First-principles data

| crystal | system | method | remark | result |
|---|---|---|---|---|
| oxygen vacancy with 2 incorporated hydrogen atoms near the interface of amorphous Al$_2$O$_3$ on amorphous InGa$_3$Zn$_2$O$_8$ | within non-crystalline Al$_2$O$_3$, 1.2 Å from interface no. 1 | HISS | one site in one model; a metastable level in HSE06; the glass itself may hold the carrier; includes a wider rearrangement of the stack; the same calculation in HSE06 missed its lab check | thermodynamic charge-state transition energy (+1/0) measured from the valence band top of amorphous InGa$_3$Zn$_2$O$_8$ 3.24 eV |
| interstitial H near the interface of amorphous HfO2 on amorphous InGa3Zn2O8 | 6.3 Å into the amorphous InGa3Zn2O8 from interface 1, bonded to 1 O at charge +1, bonded to 1 Ga + 1 Zn at charge -1 | r2SCAN meta-GGA | one site in one model; one charge is only metastable; includes a wider rearrangement of the stack; not converged with the cell's size; the same calculation in HSE06 missed its lab check | thermodynamic charge-state transition energy (+1/-1) measured from the valence band top of amorphous InGa$_3$Zn$_2$O$_8$ 2.76 eV |